crystal, method, lowest ω_opt(Γ) (< 0 if imaginary) [1/cm]
rutile RuO₂, DFT (r2SCAN), 182.2